Computed values

- BaPdS (I4/mmm): HSE06 hybrid DFT calculated least direct gap 0.86 eV, calculated band gap with spin-orbit coupling 0.74 eV
- Y$_{3}$Th$_{2}$Sn$_{3}$ (P6$_{3}$/mcm): r2SCAN meta-GGA density 7.51 g/cm³, energy above competing phases 41 meV/atom, cohesive energy 4.96 eV/atom, states at Fermi level 0.81 per eV per atom
- anatase-type ZrO2 (I41/amd), (101) surface: PET-MAD, on structures that it relaxed and DFT didn't (remark: on (101), O next to Zr, H to O) energy of H2O's fragments side by side by a learned potential, which relaxed the structures -0.81 eV
- SiBAsO$_{6}$ (P1): HSE06 hybrid DFT calculated least direct gap 6.25 eV
- Ba$_{5}$Ga$_{2}$(100) surface (Ibam): r2SCAN+rVV10 surface energy 0.54 J/m²
- SmScSeS2 (Pna21): HSE06 hybrid DFT (remark: 4f levels left out) calculated band gap 2.59 eV
- V8GeSi9As6 (Pmm2): r2SCAN meta-GGA volume 14.2 Å³ per atom
- CrZrNb$_{10}$Te$_{16}$ (Pm): r2SCAN meta-GGA density 6.84 g/cm³, energy above competing phases 37 meV/atom, cohesive energy 4.48 eV/atom, states at Fermi level 0.41 per eV per atom
- Lu7Pd6 (P4/mmm): a learned potential, harmonic, on a structure that the potential relaxed and DFT didn't lowest optical phonon at Γ (negative if imaginary) by a learned potential 15 cm⁻¹, highest phonon at Γ without the LO shift by a learned potential 140 cm⁻¹, lowest phonon among the waves that double the cell (negative if imaginary) by a learned potential -35 cm⁻¹, most imaginary phonon (negative, or 0 if there is none) by a learned potential -35 cm⁻¹, top of the phonon spectrum by a learned potential 142 cm⁻¹
- HoIrSb (P-62m): r2SCAN meta-GGA bulk modulus 135 GPa
- NaCu2Ta4O12 (P-4m2): r2SCAN meta-GGA largest atomic moment 0.56 μB, magnetisation 0.05 T, size of the spin polarisation at Fermi level 100 %, lead of parallel spins over the best other order 9 meV per magnetic atom
- WMo$_{2}$O$_{6}$ (P4$_{2}$/mnm): r2SCAN+U+rVV10 shear modulus 75 GPa, Young's modulus 203 GPa